Formula & Theory & Remark & Result \\
\hline
GaN with an Y$_{0.6}$B$_{0.4}$O$_{1.5}$ overlayer & r²SCAN & a learned potential made the glass & insulator mass density ρ 4.19 g cm⁻³; optical dielectric constant of the insulator 3.25 \\
trigonal Sb$_{2}$Te (0001) on a triclinic HfZrO$_{4}$ (001) [baddeleyite (001)] substrate & r²SCAN+rVV10 & - & smallest cross-interface atomic separation 2.84 Å; interface dipole -0.380 eV \\
orthorhombic Cu$_{2}$GeTe$_{3}$ (010) on a monoclinic SrSiO$_{3}$ (100) substrate, lattice match 2 & r²SCAN+rVV10 & - & smallest cross-interface atomic separation 1.92 Å; interface dipole 1.44 eV \\
P-6m2 ZrTe(10-11) on C2/m Zn2V2O7(110) & r²SCAN+rVV10 & this method failed a lab check: work of separation & ideal work of separation 2.37 J m⁻² \\